{"formula": "SrIrIn4", "sg": "Pmma, No. 51", "xc": "r²SCAN", "quadrupole coupling size (Ir) [MHz]": 26.0, "highest NQR line (Ir) [MHz]": 14.5}
{"formula": "LuIrH3", "sg": "Cmcm", "xc": "r²SCAN", "quadrupole coupling size (Ir) [MHz]": 420, "highest NQR line (Ir) [MHz]": 210}
{"formula": "BaHg2O2Cl2", "sg": "P4/mbm, No. 127", "xc": "r²SCAN", "quadrupole coupling size (Hg) [MHz]": 526, "highest NQR line (Hg) [MHz]": 263}
{"formula": "NaAuI6", "sg": "P-1, No. 2", "xc": "r2SCAN+rVV10", "quadrupole coupling size (Au) [MHz]": 133, "highest NQR line (Au) [MHz]": 68.1}
{"formula": "Cu3AuSn", "sg": "P213", "xc": "r²SCAN", "quadrupole coupling size (Au) [MHz]": 21.6, "highest NQR line (Au) [MHz]": 10.8}
{"formula": "BaAu2Zn", "sg": "Pnma, No. 62", "xc": "r²SCAN", "quadrupole coupling size (Au) [MHz]": 345, "highest NQR line (Au) [MHz]": 194}
{"formula": "CaAu2Br8", "sg": "I422, No. 97", "xc": "r2SCAN+rVV10", "quadrupole coupling size (Au) [MHz]": 11.9, "highest NQR line (Au) [MHz]": 6.14}
{"formula": "Ca2Rh3IrGa4", "sg": "P-4m2, No. 115", "xc": "r²SCAN", "quadrupole coupling size (Ir) [MHz]": 513, "highest NQR line (Ir) [MHz]": 257}
{"formula": "Ca2NpIr3", "sg": "R-3m, No. 166", "xc": "r²SCAN", "quadrupole coupling size (Ir) [MHz]": 1030, "highest NQR line (Ir) [MHz]": 515}
{"formula": "Ni2IrCu", "sg": "Cmmm, No. 65", "xc": "r²SCAN", "quadrupole coupling size (Ir) [MHz]": 47.8, "highest NQR line (Ir) [MHz]": 25.0}
{"formula": "MnRuO4", "sg": "I41md", "xc": "r2SCAN+U", "quadrupole coupling size (Ru) [MHz]": 144, "highest NQR line (Ru) [MHz]": 42.2}
{"formula": "CaIr2Zn4", "sg": "I4/mmm, No. 139", "xc": "r²SCAN", "quadrupole coupling size (Ir) [MHz]": 637, "highest NQR line (Ir) [MHz]": 318}
{"formula": "BaIrIn4", "sg": "Pmma, No. 51", "xc": "r²SCAN", "quadrupole coupling size (Ir) [MHz]": 40.0, "highest NQR line (Ir) [MHz]": 22.3}
{"formula": "CaLaRhPt", "sg": "Amm2, No. 38", "xc": "r²SCAN", "quadrupole coupling size (La) [MHz]": 13.9, "highest NQR line (La) [MHz]": 2.80, "field gradient Vzz (Pt) [×10²¹ V/m²]": -17.3, "field gradient's asymmetry (Pt)": 0.96}
{"formula": "RbHgBrF2", "sg": "P21/m, No. 11", "xc": "r2SCAN+rVV10", "quadrupole coupling size (Hg) [MHz]": 250, "highest NQR line (Hg) [MHz]": 141}
{"formula": "Cs2U3OsO12", "sg": "R-3m, No. 166", "xc": "r²SCAN", "quadrupole coupling size (Os) [MHz]": 25.4, "highest NQR line (Os) [MHz]": 13.5}
{"formula": "La2IrPdAs2O2", "sg": "P-4m2, No. 115", "xc": "r²SCAN", "quadrupole coupling size (Ir) [MHz]": 42.9, "highest NQR line (Ir) [MHz]": 21.4}
{"formula": "BaIr3Zn2", "sg": "P6/mmm, No. 191", "xc": "r²SCAN", "quadrupole coupling size (Ir) [MHz]": 474, "highest NQR line (Ir) [MHz]": 239}
{"formula": "Cs3KAu2Sb2", "sg": "Pm, No. 6", "xc": "r2SCAN+rVV10", "quadrupole coupling size (Au) [MHz]": 682, "highest NQR line (Au) [MHz]": 342}
{"formula": "Sr2Pt4AuAs3", "sg": "P-4m2, No. 115", "xc": "r²SCAN", "quadrupole coupling size (Au) [MHz]": 92.5, "highest NQR line (Au) [MHz]": 46.3}
{"formula": "La3IrIn3Si2", "sg": "P-62m", "xc": "r²SCAN", "quadrupole coupling size (Ir) [MHz]": 163, "highest NQR line (Ir) [MHz]": 81.5}
{"formula": "Ca8Mg2Au", "sg": "C2/m", "xc": "r²SCAN", "quadrupole coupling size (Au) [MHz]": 318, "highest NQR line (Au) [MHz]": 166}
{"formula": "LaAuIn2", "sg": "I4/mmm, No. 139", "xc": "r²SCAN", "quadrupole coupling size (Au) [MHz]": 38.1, "highest NQR line (Au) [MHz]": 19.1}
{"formula": "BaAuAs", "sg": "P63/mmc, No. 194", "xc": "r2SCAN+rVV10", "quadrupole coupling size (Au) [MHz]": 642, "highest NQR line (Au) [MHz]": 321}
{"formula": "BiIrS", "sg": "P21/c, No. 14", "xc": "r²SCAN", "quadrupole coupling size (Ir) [MHz]": 129, "highest NQR line (Ir) [MHz]": 69.1}
{"formula": "Cs3OsN3", "sg": "P63/m, No. 176", "xc": "r2SCAN+rVV10", "quadrupole coupling size (Os) [MHz]": 1325, "highest NQR line (Os) [MHz]": 663}
{"formula": "ZrIrZn2", "sg": "Pmmn, No. 59", "xc": "r²SCAN", "quadrupole coupling size (Ir) [MHz]": 165, "highest NQR line (Ir) [MHz]": 84.6}
{"formula": "La8RhIr3Au3", "sg": "R-3m", "xc": "r²SCAN", "quadrupole coupling size (Au) [MHz]": 29.0, "highest NQR line (Au) [MHz]": 14.5}
{"formula": "Rb2HgZn2Se4", "sg": "C2/m, No. 12", "xc": "r2SCAN+rVV10", "quadrupole coupling size (Hg) [MHz]": 421, "highest NQR line (Hg) [MHz]": 211}
{"formula": "Cs2AuTaSe4", "sg": "Fddd, No. 70", "xc": "r2SCAN+rVV10", "quadrupole coupling size (Au) [MHz]": 181, "highest NQR line (Au) [MHz]": 90.9}
{"formula": "Sc8Ni2Ir", "sg": "C2/m, No. 12", "xc": "r²SCAN", "quadrupole coupling size (Ir) [MHz]": 277, "highest NQR line (Ir) [MHz]": 147}
{"formula": "SrMgSb2", "sg": "Pnma, No. 62", "xc": "r2SCAN+rVV10", "quadrupole coupling size (Mg) [MHz]": 0.337, "highest NQR line (Mg) [MHz]": 0.096}